[WC] MgZnO2 in Pmc21, (010) surface, 16.8 Å film: electron affinity χ = 3.39 eV
[vdW-DF-cx] ordered CdS0.5Se0.5(11-20) slab in P3m1, No. 156, 8.4 Å thick film: electron affinity χ = 4.38 eV
[r²SCAN] Ba2OP2Sr2(100) slab in I4/mmm, No. 139, 4.8 Å thick film: electron affinity χ = 1.35 eV
[PBEsol] H6MnNaRb2(11-20) slab in P-3m1, No. 164, 5.9 Å thick film: electron affinity χ = 1.78 eV
[rVV10] Ca2CdI6 in P-31m, No. 162, isolated sheet, 4 ML: electron affinity χ = 4.32 eV
[HSE03] ordered Ga0.6Al0.4As(100) slab in I-4m2, No. 119, 8.0 Å thick film: electron affinity χ = 3.89 eV
[LDA] KLaS2 (potassium lanthanum sulfide) in R-3m, No. 166, (11-20) slab, 4.2 Å thick film: electron affinity χ = 2.15 eV
[HSE06] In8S3Se3Te2, nitrogen dopant on a selenium site (N_Se) (site 3 of 3) in a sheet, 1 out of 6 (remark: doubtful): electron affinity χ = 4.77 eV